Ti4CoAl3 (Cm) by DFT-r2SCAN -> density of states within about 0.4 eV of the Fermi energy 0.860 states/eV per atom
AgScTe2 (R3m), neutral Te vacancy defect (4-fold site), 28-atom cell, from the pure elements by DFT (LDA) (remark: doubtful: it includes the strain energy of another functional's geometry) -> ΔEf 2.6 eV
In2AuSc3 (P4/mmm), (101)-oriented surface, 12.7 Å film by DFT-r2SCAN -> mean nearest-neighbour distance 2.912 Å, distance between the top and bottom atomic planes of the slab 11.89 Å, shortest interatomic distance 2.727 Å
NiCoIr2 (I4/mmm), Zn at the Co position, 11.1% Zn by DFT-PBEsol (remark: doubtful) -> M_tot per cell 2.087 μB
Sn3MgO4 (C2/m), two-dimensional (2D) nanosheet, 1 layer by MVS -> conduction band minimum below the vacuum level 2.7 eV
Au8Al (I4/mmm), (101) surface, 7.2 Å film by DFT-PBEsol -> density of states within about 0.2 eV of the Fermi energy 0.383 states/eV per atom
AlRu3Nb2 (P4/mmm) by DFT-r2SCAN -> a-axis lattice constant 3.110 Å, c-axis lattice parameter 9.280 Å, density ρ 9.543 g/cm^3, mean nearest-neighbour distance 2.676 Å, shortest interatomic distance 2.653 Å
triclinic W2La2O9, Sr at the La position (site 2 of 2), 1 in 4 by DFT-r2SCAN -> computed max. energy gap near EF 2.666 eV, computed occupied-unoccupied gap 0.810 eV
Nb2MoSi (P42/mmc) by rev-vdW-DF2 -> density of states within about 0.4 eV of the Fermi energy 0.686 states/eV per atom
ordered KHf0.5Zr0.5O3 (Cm) by DFT-HSE06 -> B0 110 GPa
Mo3NbSe4Te4 (P3m1) by r2SCAN+rVV10 -> a-axis lattice constant 3.459 Å, c-axis lattice parameter 27.14 Å
AgLi2AsS4 (I-42m) by MACE-MPA-0+D3(BJ) (machine-learned potential) -> volume 20 Å^3/atom
Cu4RhCa (F-43m), Ag at the Cu position, 1 in 16 by DFT-r2SCAN -> density of states within about 0.4 eV of the Fermi energy 0.386 states/eV per atom
cesium hexafluoroiodate(V) (R-3), (11-20)-oriented surface, 16.2 Å film by HISS -> conduction band minimum below the vacuum level 2.7 eV
BaAs2P (C2/m), (001)-oriented surface, 13.5 Å film by SCAN+rVV10 -> VBM depth below vacuum 3.9 eV
TaKS5 (P2_1/c), neutral native S interstitial, 56-atom cell, from the pure elements by DFT-r2SCAN -> ΔEf 0.7 eV
Zn2IrMg2 (C2/c), (001)-oriented surface, 13.2 Å film by rMS-RPBEl -> computed band-gap energy 0.0 eV
Al3CuCo (R3m), (11-20)-oriented surface, 4.1 Å film by DFT-PBEsol -> total magnetic moment per atom 0.3 μ_B/atom
W2PtPd3, (110) film, about 9 Å thick (on the ordered crystal's own axes), with Ni for the outermost Pd by DFT-HSE06 -> density of states within about 0.2 eV of the Fermi energy 0.427 states/eV per atom
L12-ordered PtFe3, Ru at the Pt position, 1 in 8 by AM05 (remark: doubtful: it includes the strain energy of another functional's geometry) -> energy of substitution 1.6 eV
In2Au (P31m), Ag at the Au position (site 1 of 2), 1 in 9 by TM (remark: doubtful: it includes the strain energy of another functional's geometry) -> energy of substitution 0.5 eV
LiTlZnSe2 (P3m1) by rVV10 -> B0 36 GPa
lead iodide (P3m1), two-dimensional (2D) nanosheet, 1 layer by r2SCAN+rVV10 -> heat of formation -0.9 eV atom⁻¹
MgHg2Zn2S5 (R3m), neutral O interstitial, 30-atom cell by DFT-HSE06 -> greatest distance moved by any host atom 0.548 Å
Al3PSb2 (Pm), Te substituting for Sb (site 4 of 4), 1 in 16 by DFT-r2SCAN -> a-axis lattice constant 7.285 Å, b 4.208 Å, c-axis lattice parameter 10.23 Å, average of the 4 shortest interatomic distances from the doping site 2.755 Å, volume change per atom -0.086 %
RbLiPdF6 (P312), (11-20) surface, 5.2 Å film by DFT-HSE06 -> VBM depth below vacuum 8.7 eV
W3Ta5 (R32) by DFT-HSE06 (remark: doubtful: it includes the strain energy of another functional's geometry) -> alloy formation energy referenced to the Pm-3n phases of tungsten and tantalum 22.25 meV per atom
Ir3HfSc2 (P4/mmm), (110)-oriented surface, 6.6 Å film by DFT-PBEsol -> workfunction 4.3 eV
ordered LiTe0.5S1.5 (P2_1/c) by DFT-HSE06 (remark: doubtful: it includes the strain energy of another functional's geometry) -> heat of formation -0.7 eV atom⁻¹
CuPbF6 (P-1), Au substituting for Cu, 1 in 4 by MS0 (remark: doubtful: it includes the strain energy of another functional's geometry) -> energy of substitution 3.4 eV
Co3Ir3MoNb (Amm2) by PBEsol+DMFT -> maximum PM-phase persistent d-shell moment 0.399 μB, largest instantaneous d-shell magnetic moment 1.779 μB, quasiparticle mass renormalisation 1.550
ordered YAs0.5Sb0.5 (P6_3/mmc), (11-20)-oriented surface, 8.3 Å film by DFT-PBEsol -> workfunction 3.8 eV